Crystal & Symmetry & Case & Functional & Result \\
\hline
V4AlC2P & P-6m2 & (11-20) surface, 4.4 Å film & r2SCAN & mean distance to the nearest neighbour 2.086 Å; distance between the film's outermost nuclei 3.773 Å; shortest distance between two atoms 1.932 Å \\
Ta2AlC MAX phase & P6_3/mmc & (10-10) slab, 13.3 Å thick film & r2SCAN & mean distance to the nearest neighbour 2.311 Å; distance between the film's outermost nuclei 12.01 Å; shortest distance between two atoms 2.124 Å \\
RuB & P63/mmc & (10-10) surface, 7.4 Å film & r2SCAN & mean distance to the nearest neighbour 2.123 Å; distance between the film's outermost nuclei 6.057 Å; shortest distance between two atoms 2.093 Å \\
Y2BiSbO8 & Cmmm & (010) slab, 7.2 Å thick film & HSE06 & mean distance to the nearest neighbour 2.053 Å; distance between the film's outermost nuclei 6.508 Å; shortest distance between two atoms 1.989 Å \\
Sn3AsTe2 & I4/mmm & (110) slab, 6.1 Å thick film & r2SCAN & mean distance to the nearest neighbour 2.850 Å; distance between the film's outermost nuclei 3.311 Å; shortest distance between two atoms 2.721 Å \\
TiCu3Al2 & P6_3/mmc & (10-10) slab, 10.6 Å thick film & r2SCAN & mean distance to the nearest neighbour 2.470 Å; distance between the film's outermost nuclei 9.427 Å; shortest distance between two atoms 2.388 Å \\
In3Ga2As4Sb & Cm & (010) slab, 8.5 Å thick film & HSE06 & mean distance to the nearest neighbour 2.528 Å; distance between the film's outermost nuclei 7.174 Å; shortest distance between two atoms 2.431 Å \\
Nb5TiC6 & C2/m & (010) surface, 9.4 Å film & r2SCAN & mean distance to the nearest neighbour 2.155 Å; distance between the film's outermost nuclei 7.821 Å; shortest distance between two atoms 2.087 Å \\
In4HgTe3 & P2/c & (110) slab, 11.1 Å thick film & r2SCAN & mean distance to the nearest neighbour 2.978 Å; distance between the film's outermost nuclei 10.15 Å; shortest distance between two atoms 2.867 Å \\
V7Mo2 & C2/m & (100) surface, 13.5 Å film & r2SCAN & mean distance to the nearest neighbour 2.528 Å; distance between the film's outermost nuclei 11.79 Å; shortest distance between two atoms 2.459 Å \\
YbSn3 & - & (111)-oriented slab, thickness ≈ 11 Å, Ge substituted for the outermost Sn & PBEsol & mean distance to the nearest neighbour 2.949 Å; height between the outermost atoms 8.008 Å; distance from a replaced site to the nearest atom of the rest of the film 3.091 Å \\
Au5Ag6Ga & - & (001) film, about 12 Å thick ({110} on the underlying tetragonal axes), with Li for the outermost Ag & PBEsol & mean distance to the nearest neighbour 2.777 Å; height between the outermost atoms 10.28 Å; distance from a replaced site to the nearest atom of the rest of the film 2.873 Å \\